DFT results

film of Pt₃Pb on gallium nitride (0001)
functional: r2SCAN with HSE06 band edges
remark: this method failed its lab check
electron barrier height: 1.46 eV
hole barrier height: 1.70 eV

orthorhombic calcium stannate (100)/bixbyite gadolinium oxide (110) junction
functional: r2SCAN+rVV10
work of separation W_sep: 1.46 J m⁻²
shortest interfacial contact distance: 2.19 Å
potential step due to the interface dipole: 0.91 eV

Fm-3m SnF3(111) on R-3m SrCN2(01-12)
functional: r2SCAN+rVV10
work of separation W_sep: 0.71 J m⁻²
shortest interfacial contact distance: 2.13 Å
potential step due to the interface dipole: 0.35 eV

NiSi(001) contact to Si(001) with aluminum substituted for silicon at the interface, 1.12 × 10¹⁴ atoms per square centimeter
functional: DFT-r2SCAN
remark: the contact is strongly strained; an idealized interface; this method failed its lab check
relative energy for Si-site substitution in the 5th NiSi atomic layer (main interface site taken as zero): 0.05 eV
energy difference ΔE (Si site in the bulk-like region of NiSi minus main interfacial site): 0.11 eV

amorphous Al0.8Ta0.2O1.24N0.31 on 4H-SiC
functional: r2SCAN with hybrid band edges
remark: a learned potential made the glass
valence band offset (barrier for holes): 1.977 eV

In0.6875Al0.3125As0.6875P0.3125/InP on InP(001)
functional: HSE06 with spin–orbit coupling
conduction-band offset (InP minus In₀.₆₈₇₅Al₀.₃₁₂₅As₀.₆₈₇₅P₀.₃₁₂₅): -0.103 eV
valence-band offset (In₀.₆₈₇₅Al₀.₃₁₂₅As₀.₆₈₇₅P₀.₃₁₂₅ minus InP): 0.179 eV
computed bandgap of In₀.₆₈₇₅Al₀.₃₁₂₅As₀.₆₈₇₅P₀.₃₁₂₅: 1.308 eV
computed bandgap of InP: 1.384 eV

Au(111) on Ta-ended Ta2B(001) (CuAl2 structure)
functional: r2SCAN+rVV10
work of separation W_sep: 4.09 J m⁻²
adhesion work (no more than twice the surface energy of the metal): 2.45 J m⁻²
contact angle θ: 0 °
interfacial distance: 2.28 Å

Pt3Sn(111) on V-ended VB2(0001) (aluminium diboride structure)
functional: r2SCAN+rVV10
work of separation W_sep: 4.57 J m⁻²
contact angle θ: 0 °
interfacial distance: 2.23 Å